{"compound": "Mg3ZnF8", "space_group": "Pmmm", "system": "neutral Zn-on-Mg antisite (site 2 of 3), 36-atom cell, from the pure elements", "method": "GGA-PBE", "energy of formation [eV]": 3.68}